crystal & space group & theory & average volume per atom [Å³/atom] \\
\hline
Ba2Sr(AsO4)2 & R-3m & DFT (r2SCAN) & 15 \\